{"compound": "Nb2Pd", "space_group": "#129", "method": "rev-vdW-DF2", "DOS near EF (about ±0.2 eV) [states/eV per atom]": 0.848}
{"compound": "RbInSe", "space_group": "#63", "method": "PET-MAD-S 1.6 (machine-learned potential)", "bulk modulus K [GPa]": 25}
{"compound": "Cs2CoClF5", "space_group": "#107", "method": "WC", "highest spin magnetic moment among all atomic sites [μB]": 0.829}
{"compound": "MgLaScCd", "space_group": "#216", "system": "+2% uniaxial strain along [100]", "method": "r²SCAN", "ρ [g/cc]": 4.937, "mean NN distance [Å]": 3.251, "minimum distance from Cd to its nearest neighbors [Å]": 3.245, "maximum distance from Cd to its first-shell neighbors [Å]": 3.300, "average transverse strain [%]": -0.571}
{"compound": "8H-zinc sulfide", "space_group": "#186", "method": "TM", "computed minimum vertical band gap [eV]": 2.284, "experiment": "band gap 3.83 eV (8H)"}
{"compound": "ScGa2AlN4", "space_group": "#166", "method": "GGA-PBEsol", "remark": "without LO-TO splitting", "top zone-centre optical mode [cm^-1]": 710}
{"compound": "CsMg2GaSe4", "space_group": "#121", "method": "GGA-PBEsol", "remark": "doubtful", "static dielectric constant ε0": 10}
{"compound": "Ti2VSn", "space_group": "#123", "method": "GGA-PBEsol", "frequency of the lowest Γ-point optical mode (negative values denote imaginary frequencies) [cm^-1]": 161.5, "phonon-induced electrical resistivity parallel to the basal plane at 300 K [μΩ·cm]": 45.54, "c-axis resistivity due to electron-phonon scattering at 300 K [μΩ·cm]": 53.17, "e-ph coupling constant": 0.585, "electron MFP at 300 K [nm]": 2.917}
{"compound": "Ba2SrCaSb2", "space_group": "P-4m2", "method": "r²SCAN", "volume [Å3/atom]": 39}
{"compound": "In4PBi2Sb", "space_group": "#115", "method": "PET-OMAD-S (machine-learned potential)", "second-order elastic constant C44 [GPa]": 23.22, "Poisson's ratio (Hill)": 0.319, "longitudinal sound velocity vl (polycrystalline) [km/s]": 3.171, "transverse wave speed cT in a polycrystalline solid [km/s]": 1.634, "θD^el [K]": 168.8}
{"compound": "CaAu3SnGe", "space_group": "#187", "method": "rev-vdW-DF2", "computed VBM–CBM gap [eV]": 0.0}
{"compound": "ZrAl2Ga", "space_group": "#139", "system": "on the lattice of ZrAl2Si", "method": "MS1", "DOS near EF (about ±0.2 eV) [states/eV per atom]": 0.285, "mean magnitude of the group velocity on the Fermi surface [10⁵ m/s]": 7.221}
{"compound": "ScTe", "space_group": "P-6m2", "method": "r²SCAN", "ρ [g/cc]": 5.620, "mean NN distance [Å]": 2.964, "a-axis lattice constant [Å]": 3.926, "c [Å]": 3.819, "smallest separation between any scandium atom and another atom [Å]": 2.964, "experiment": "ScTe (hexagonal, P63/mmc): density 5.65 g/cm³ (298 K)"}
{"compound": "BiCu2Sn4", "space_group": "#166", "method": "HSE", "volume [Å3/atom]": 24}
{"compound": "Ge2BiSbSe5", "space_group": "#8", "system": "-1% uniaxial strain along [100]", "method": "GGA-PBEsol", "computed VBM–CBM gap [eV]": 0.0}
{"compound": "alpha-arsenic telluride", "system": "+2% biaxial strain in the (001) plane, other dimensions held", "method": "r²SCAN+D4+SOC", "E(ε) − E(0) [meV per atom]": 4.794, "mean in-plane stress σ∥ (positive = tensile) [GPa]": 1.228}